DFT results

(110) face of silicon capped with chlorine atoms, reaction SiH4(g) + Cl* → H* + SiH3Cl(g) (exchange with a surface group; the two bonds swap partners) at a surface Si atom, A = 1.25 nm² per surface cell; transition-state theory on r2SCAN+rVV10 (remark: not checked against measurements; includes the strain of a crowded layer); common logarithm of the barrier-crossing frequency per free site, in s⁻¹, from the gas at 1 Torr and 400 °C: -14.3; common logarithm of the barrier-crossing frequency per free site, in s⁻¹, from the gas at 1 Torr and 600 °C: -10.4; common logarithm of the barrier-crossing frequency per free site, in s⁻¹, from the gas at 1 Torr and 800 °C: -8.0; common logarithm of the barrier-crossing frequency per free site, in s⁻¹, from the gas at 1 Torr and 1000 °C: -6.2
amorphous SiO2 surface with an OH density of 4.1 nm⁻², reaction O-SiCl3* + H2O → O-SiCl2(OH)* + HCl (co-reactant's ligand exchange; following O-H* + SiCl4 → O-SiCl3* + HCl; the grafted Si is bonded to one O of the surface), A = 1.45 nm² per surface cell; transition-state theory on RPBE//r2SCAN+rVV10 (remark: r2SCAN+rVV10 missed its lab check on barriers; a higher saddle may lie on the way; one patch of a glass that a learned potential made); common logarithm of the barrier-crossing frequency per free site, in s⁻¹, from the gas at 1 Torr and 100 °C: -11.0; common logarithm of the barrier-crossing frequency per free site, in s⁻¹, from the gas at 1 Torr and 200 °C: -8.5; common logarithm of the barrier-crossing frequency per free site, in s⁻¹, from the gas at 1 Torr and 300 °C: -6.9; common logarithm of the barrier-crossing frequency per free site, in s⁻¹, from the gas at 1 Torr and 400 °C: -5.8; log10 of the rate constant in s⁻¹ from the adsorbed state at 100 °C: -4.4; log10 of the rate constant in s⁻¹ from the adsorbed state at 200 °C: -1.3